Simulation summary

indium monosulfide in Pnnm, S 2p3/2 photoelectron line by HSE06 hybrid DFT → electron binding energy with the valence band edge Ev taken as zero 160.19 eV